First-principles data

Within DFT-r2SCAN, BaSm2PdO5 (P4/mbm, no. 127) is found to have an average on-site force constant of Ba of 81 N/m, an average on-site force constant of Sm of 219 N/m, an average on-site force constant of Pd of 394 N/m and an average on-site force constant of O of 162 N/m.
CaBi2 (Cmcm) was studied in r2SCAN+rVV10, where its average on-site force constant of Ca equals 48 N/m and its average on-site force constant of Bi equals 59 N/m.
Within DFT-r2SCAN, Mn3ZnC (Pm-3m, no. 221) is found to have an average on-site force constant of Mn of 164 N/m, an average on-site force constant of Zn of 74 N/m and an average on-site force constant of C of 273 N/m.
GdO2 (C2/m, no. 12) was studied in DFT-r2SCAN, where its average on-site force constant of Gd equals 230 N/m and its average on-site force constant of O equals 179 N/m.
CrSe2 (P-3m1, no. 164) was studied in r2SCAN+rVV10, where its average on-site force constant of Cr equals 120 N/m and its average on-site force constant of Se equals 111 N/m.
Sc3GeN (P4/mbm) was studied in DFT-r2SCAN, where its average on-site force constant of Sc equals 144 N/m, its average on-site force constant of Ge equals 96 N/m and its average on-site force constant of N equals 176 N/m.
Within DFT-r2SCAN, CuInAl4Se8 (C2, no. 5) is found to have an average on-site force constant of Cu of 53 N/m, an average on-site force constant of In of 141 N/m, an average on-site force constant of Al of 169 N/m and an average on-site force constant of Se of 134 N/m.
NiFeTa4O12 (Cmmm, no. 65) was studied in r2SCAN+U, where its average on-site force constant of Ni equals 159 N/m, its average on-site force constant of Fe equals 146 N/m, its average on-site force constant of Ta equals 448 N/m and its average on-site force constant of O equals 229 N/m.